WHI2 (space group #44) by r²SCAN+U+rVV10 => heat of formation 0.01 eV per atom
Tl2AgFeF6 (space group P4/m) by r²SCAN+U => heat of formation -2.08 eV per atom
SnCoLi2 (space group #216) by DFT-PBE => heat of formation -0.17 eV per atom
InSb (space group #129) by DFT-r2SCAN => heat of formation -0.03 eV per atom; vs experimental value: InSb (F-43m): formation enthalpy = -30.5 kJ/mol (298.15 K)